First-principles data

SiGe5P8 in Pm, no. 6; PET-OMAD-S (machine-learned potential) (remark: doubtful: the cell and its end members may not have kept one structure); energy of mixing from Si3P4 and Ge3P4 in the P63/m structure: 2.923 meV/atom